| Formula | Space group | System | Theory | Result |
|---|---|---|---|---|
| Al3GaP3Sb | Amm2 | lattice parameters set to GaAl3P3As values | HSE06 | avg. NN distance rNN 2.359 Å; ⟨d⟩ from the Sb site to its 4 NNs 2.517 Å |
| InAl | P21/m | on the lattice of InSn | PBEsol | avg. NN distance rNN 3.024 Å; ⟨d⟩ from the Al site to its 12 NNs 3.290 Å |
| InLaTe2 | R3m | +2% axial strain along [11-20] at fixed cross-section | r2SCAN | avg. NN distance rNN 3.281 Å; shortest center-to-vertex distance in the Te coordination polyhedron 3.218 Å; maximum first-shell bond length around tellurium 3.658 Å |
| SSe3Sn5Te | R3m | lattice parameters set to Pb5SSe3Te values | PBEsol | avg. NN distance rNN 2.943 Å; ⟨d⟩ from the Sn site to its 6 NNs 3.071 Å |
| Pb3S4Se2Sn3 | P3m1 | +2% axial strain along [0001] at fixed cross-section | r2SCAN | avg. NN distance rNN 2.869 Å; shortest center-to-vertex distance in the Pb coordination polyhedron 2.865 Å; maximum first-shell bond length around lead 3.191 Å |
| Ga5N4As | Imm2 | on the lattice of Al5N4As | r2SCAN | avg. NN distance rNN 1.956 Å; average distance from the Ga site to the atoms in its nearest-neighbour shell 1.930 Å |
| Li2NaS4Ta | P-42m | biaxially strained by +4.5% in the (001) plane, cell otherwise fixed | r2SCAN | avg. NN distance rNN 2.433 Å; shortest center-to-vertex distance in the Li coordination polyhedron 2.603 Å; maximum first-shell bond length around lithium 2.603 Å |
| Ir2RhTa3Zr6 | Cmmm | biaxially strained by +2.25% in the (100) plane, cell otherwise fixed | PBEsol | avg. NN distance rNN 2.875 Å; shortest center-to-vertex distance in the Ta coordination polyhedron 2.970 Å; maximum first-shell bond length around tantalum 3.487 Å |